Simulation summary

## Tl6SI4 [P4/mnc], based on the r²SCAN-rVV10 crystal structure
GLLB-SC results
computed bandgap energy: 2.74 eV
measured: band gap 2.04 eV (direct)